Computed values

| Crystal | System | Theory | Remark | Result |
|---|---|---|---|---|
| SiMe2(NMe2)2 adsorbed on hydroxylated β-Ga2O3(010), with 5.8 terminal OH and 5.8 bridging OH per nm² | coverage 0.73 per nm², intact | r²SCAN+rVV10 | - | shortest hydrogen bond donated by surface O-H groups, H···N distance 1.69 Å; largest Si-N bond length change upon adsorption 0.044 Å; largest C-N bond length change upon adsorption 0.015 Å; largest Si-C bond length change upon adsorption -0.012 Å |
| EtSH adsorbed on GaN(10-10), with one OH on each top Ga and one H on each top N | coverage 1.01 per nm², intact | r²SCAN+rVV10 | - | shortest H-bond distance r(H···O), adsorbate S-H donor 2.01 Å; largest S-H bond length change upon adsorption 0.012 Å |
| HNMe2 adsorbed on α-quartz SiO2(10-10) with 7.6 vicinal silanols per nm² | coverage 0.76 per nm², intact | r²SCAN+rVV10 | at best metastable, as a reacted form is lower in r2SCAN+rVV10 | shortest hydrogen bond donated by surface O-H groups, H···N distance 1.36 Å; largest C-N bond length change upon adsorption 0.019 Å |
| O3 adsorbed on hydroxylated MgO(111), with 13.1 bridging OH per nm² | coverage 1.09 per nm², intact | r²SCAN+rVV10 | the gap nearly closes, so it's sensitive to the cell and method | shortest H···O hydrogen-bond distance (surface O-H donor) 1.99 Å; largest change in d(O–O) from the free to the adsorbed molecule 0.044 Å |
| EtOH adsorbed on GaAs(110), with one OH on each top Ga and one H on each top As | coverage 0.74 per nm², intact | r²SCAN+rVV10 | the surface is metastable, as it has a lower form | closest H···O hydrogen-bonding contact from adsorbate O-H to the acceptor O 1.69 Å; largest O-H bond length change upon adsorption 0.026 Å |